| Crystal | Symmetry | Method | Mean P-site bond distance (CN = 2) [Å] |
|---|---|---|---|
| K4LiCuAsP | Cm | DFT-HSE06 | 2.318 |